| crystal | space group | functional | result |
|---|---|---|---|
| La₂RhPd₃As₄ | P4̄m2 | r2SCAN | field gradient Vzz (La) 1.30 ×10²¹ V/m²; field gradient's asymmetry (La) 0.79; quadrupole coupling size (La) 6.48 MHz; highest NQR line (La) 1.30 MHz; field gradient Vzz (Rh) -1.63 ×10²¹ V/m²; field gradient's asymmetry (Rh) 0.00 |
| ScAu4ZnAl2 | R-3m | r2SCAN | field gradient Vzz (Sc) -0.22 ×10²¹ V/m²; field gradient's asymmetry (Sc) 0.00; quadrupole coupling size (Sc) 1.19 MHz; highest NQR line (Sc) 0.256 MHz; field gradient Vzz (Zn) 1.30 ×10²¹ V/m²; field gradient's asymmetry (Zn) 0.00 |
| Pb₂MnI₆ | P3̄1m | r²SCAN+U+rVV10 | field gradient Vzz (I) 4.83 ×10²¹ V/m²; field gradient's asymmetry (I) 0.48; quadrupole coupling size (I) 80.4 MHz; highest NQR line (I) 23.2 MHz |
| Ca₂IrAg | P4/mmm | r2SCAN | field gradient Vzz (Ca) -0.28 ×10²¹ V/m²; field gradient's asymmetry (Ca) 0.00; quadrupole coupling size (Ca) 0.280 MHz; highest NQR line (Ca) 0.060 MHz; field gradient Vzz (Ag) 1.25 ×10²¹ V/m²; field gradient's asymmetry (Ag) 0.00 |
| YHfPt4Ga2 | P-6m2 | r2SCAN | field gradient Vzz (Ga) 10.4 ×10²¹ V/m²; field gradient's asymmetry (Ga) 0.00; quadrupole coupling size (Ga) 42.9 MHz; highest NQR line (Ga) 21.5 MHz |
| Cu₂AgZn₂Ga₂ | C2/m | r2SCAN | field gradient Vzz (Cu) -2.43 ×10²¹ V/m²; field gradient's asymmetry (Cu) 0.25; quadrupole coupling size (Cu) 12.9 MHz; highest NQR line (Cu) 6.52 MHz; field gradient Vzz (Ag) -4.63 ×10²¹ V/m²; field gradient's asymmetry (Ag) 0.27 |
| Y₂ScCu₃Ga₄ | P4̄m2 | r2SCAN | field gradient Vzz (Y) 4.69 ×10²¹ V/m²; field gradient's asymmetry (Y) 0.72; field gradient Vzz (Sc) -0.71 ×10²¹ V/m²; field gradient's asymmetry (Sc) 0.00; quadrupole coupling size (Sc) 3.77 MHz; highest NQR line (Sc) 0.808 MHz |
| Sr₄Ag₂O | I4/mmm | r2SCAN | field gradient Vzz (Ag) 4.33 ×10²¹ V/m²; field gradient's asymmetry (Ag) 0.00; field gradient Vzz (O) 3.87 ×10²¹ V/m²; field gradient's asymmetry (O) 0.00; quadrupole coupling size (O) 2.40 MHz; highest NQR line (O) 0.719 MHz |
| KFeVS₃ | P2₁/m | r2SCAN | field gradient Vzz (V) 4.57 ×10²¹ V/m²; field gradient's asymmetry (V) 0.37; quadrupole coupling size (V) 5.74 MHz; highest NQR line (V) 1.21 MHz |
| LaU₂O₇ | P2₁/m | r²SCAN+U | field gradient Vzz (La) -3.28 ×10²¹ V/m²; field gradient's asymmetry (La) 0.18; quadrupole coupling size (La) 16.3 MHz; highest NQR line (La) 3.49 MHz |
| Sc3Ru2PdIn3 | P-62m | r2SCAN | field gradient Vzz (Sc) 2.66 ×10²¹ V/m²; field gradient's asymmetry (Sc) 0.14; quadrupole coupling size (Sc) 14.1 MHz; highest NQR line (Sc) 3.02 MHz; field gradient Vzz (Ru) 5.76 ×10²¹ V/m²; field gradient's asymmetry (Ru) 0.00 |
| K₂Ti₂O₅ | C2/m | r2SCAN | field gradient Vzz (K) -2.46 ×10²¹ V/m²; field gradient's asymmetry (K) 0.70; quadrupole coupling size (K) 3.59 MHz; highest NQR line (K) 1.94 MHz; field gradient Vzz (Ti) -1.80 ×10²¹ V/m²; field gradient's asymmetry (Ti) 0.06 |
| SrLa₃Se₄ | Cmmm | r²SCAN+rVV10 | field gradient Vzz (Sr) 0.20 ×10²¹ V/m²; field gradient's asymmetry (Sr) 0.09; quadrupole coupling size (Sr) 1.50 MHz; highest NQR line (Sr) 0.251 MHz |
| RbPuSnS₃ | P2₁/m | r²SCAN+rVV10 | field gradient Vzz (Rb) -4.87 ×10²¹ V/m²; field gradient's asymmetry (Rb) 0.18; quadrupole coupling size (Rb) 15.7 MHz; highest NQR line (Rb) 7.90 MHz; field gradient Vzz (Sn) -13.8 ×10²¹ V/m²; field gradient's asymmetry (Sn) 0.02 |
| Rh₆Ga₅Al | Immm | r2SCAN | field gradient Vzz (Al) 0.01 ×10²¹ V/m² |
| Pd₈Bi₂Sb | C2/m | r2SCAN | field gradient Vzz (Bi) -16.9 ×10²¹ V/m²; field gradient's asymmetry (Bi) 0.40; quadrupole coupling size (Bi) 172 MHz; highest NQR line (Bi) 28.3 MHz; field gradient Vzz (Sb) -6.42 ×10²¹ V/m²; field gradient's asymmetry (Sb) 0.26 |
| TlMnGe₂Br₈ | P1̄ | r²SCAN+U+rVV10 | field gradient Vzz (Tl) 7.01 ×10²¹ V/m²; field gradient's asymmetry (Tl) 0.78; field gradient Vzz (Mn) 1.70 ×10²¹ V/m²; field gradient's asymmetry (Mn) 0.97; quadrupole coupling size (Mn) 13.6 MHz; highest NQR line (Mn) 3.62 MHz |
| Cs₃K(TeO₃)₂ | P3̄m1 | r²SCAN+rVV10 | field gradient Vzz (O) 10.7 ×10²¹ V/m²; field gradient's asymmetry (O) 0.16; quadrupole coupling size (O) 6.61 MHz; highest NQR line (O) 1.97 MHz |
| ZrTi₂Co₂ | Cmc2₁ | r2SCAN | field gradient Vzz (Zr) 4.78 ×10²¹ V/m²; field gradient's asymmetry (Zr) 0.43; quadrupole coupling size (Zr) 20.3 MHz; highest NQR line (Zr) 5.90 MHz |
| Ni₂AgGa | P4/mmm | r2SCAN | field gradient Vzz (Ga) -0.49 ×10²¹ V/m²; field gradient's asymmetry (Ga) 0.00; quadrupole coupling size (Ga) 2.05 MHz; highest NQR line (Ga) 1.02 MHz |
| Ni15Al4Si | P4/mmm | r2SCAN | field gradient Vzz (Si) -0.02 ×10²¹ V/m² |
| Ca₂Zn₃Ga₄Sn | P4̄m2 | r2SCAN | field gradient Vzz (Ca) 1.14 ×10²¹ V/m²; field gradient's asymmetry (Ca) 0.46; quadrupole coupling size (Ca) 1.13 MHz; highest NQR line (Ca) 0.236 MHz; field gradient Vzz (Sn) -7.35 ×10²¹ V/m²; field gradient's asymmetry (Sn) 0.00 |
| Mn2Al | Cmcm | r2SCAN | field gradient Vzz (Al) -0.83 ×10²¹ V/m²; field gradient's asymmetry (Al) 0.19; quadrupole coupling size (Al) 2.95 MHz; highest NQR line (Al) 0.878 MHz |
| Sc3Ti2Zn3 | Immm | r2SCAN | field gradient Vzz (Ti) -2.70 ×10²¹ V/m²; field gradient's asymmetry (Ti) 0.02; quadrupole coupling size (Ti) 16.1 MHz; highest NQR line (Ti) 3.45 MHz |